First-principles data

When an antimony dopant on a silicon site ($\mathrm{Sb_{Si}}$) (site 5 of 5) in Mo$_{4}$VSi$_{10}$ in I4/mmm (dopant: Sb, 10%) is calculated with r2SCAN meta-GGA, the density of states N(E) averaged over approximately E$_{F}$ ± 0.4 eV is 0.164 states/eV per atom. We ran GGA-PBEsol on a germanium dopant on a gallium site (GeGa) in GaCoRuMn in F-43m (1-in-8 replacement) and found that its density of states N(E) averaged over approximately E$_{F}$ ± 0.4 eV is 0.737 states/eV per atom, its spin polarisation near the Fermi level is 75.55 %, its total spin magnetic moment of the cell is 25.52 Bohr magnetons and its maximum spin magnetic moment on a single atom is 2.890 Bohr magnetons. We ran r2SCAN meta-GGA on a cadmium dopant on a copper site (CdCu) in CuPt$_{4}$ in C2/m (1-in-6 replacement) (remark: doubtful: the average over energy may be far from the value at the Fermi level itself, and can even change the other way) and found that its density of states N(E) averaged over approximately E$_{F}$ ± 0.4 eV is 1.029 states/eV per atom. When Sb$_{3}$Te$_{2}$Se$_{2}$ in C2/m is calculated with HISS, the density of states N(E) averaged over approximately E$_{F}$ ± 0.4 eV is 0.271 states/eV per atom.